DFT results

According to a mean-field microkinetic model on optB88-vdW//rev-vdW-DF2 (worse than guessing on published processes), thermal ALD of Mo on Mo(110) from MoH2(EtCp)2, then NH3, then H2 (doses: 10 Pa for 2 s then 100 Pa for 10 s then 100 Pa for 10 s, with 5 s purges) (remark: this model missed its lab check; the precursor already loosens a ligand as it lands; the model has no sink for the precursor's carbon, so any that stays limits growth; no growth of Mo, with solid MoN favoured; that may be false, as this functional puts deposition too far uphill) has a net Mo deposition per ALD cycle at 100 °C of 0.00 atoms/nm².